DFT results

Crystal; System; Theory; Remark; Shortest O–Mo interatomic distance [Å]; Bader charge qB of the O impurity [e]; O solute Voronoi volume [Å3]
interstitial O at the asymmetric 35.4° grain boundary (1 -4 1)/(-11 -4 5) (Σ27) in bcc Mo; site ranked 64 of 87 from the most stable by a learned potential, 0.79 solute atoms per nm²; r2SCAN meta-GGA; the solute changed the boundary's structure; 2.04; -1.26; 10.7